First-principles data

formula; space group; method; result; measured
LiMgAg4 intermetallic; C2/m, #12; DFT-r2SCAN; "density 7.51 g/cm³; energy above competing phases 20 meV/atom; cohesive energy 2.59 eV/atom; states at Fermi level 0.27 per eV per atom"; -
platinum selenide PtSe2; P-3m1, #164; DFT-r2SCAN; "density 8.40 g/cm³; energy above competing phases -114 meV/atom; cohesive energy 4.04 eV/atom"; density 9.53 g/cm³